Simulation summary

Na2Mn2AsSb (P4mm); r²SCAN (remark: not the ground state; doubtful: it includes the strain energy of another functional's geometry); enthalpy of formation: -0.31 eV per atom
pre-perovskite PbTiO3 (I4/m); GGA-PBEsol; enthalpy of formation: -2.39 eV per atom; vs observed: PbTiO3 (distorted CaTiO3 type, P4mm): formation enthalpy -286.5 kcal/mol, or -2.485 eV/atom (298 K)